First-principles data

DFT (PBE) predicts that Pd2BaAs2 (C2/m, #12) has a mean distance from the Pd site to its 4 nearest neighbours of 2.595 Å. DFT (PBE) predicts that NiPdTi2Si2 (P2_1/m, #11) has a mean distance from the Pd site to its 4 nearest neighbours of 2.472 Å.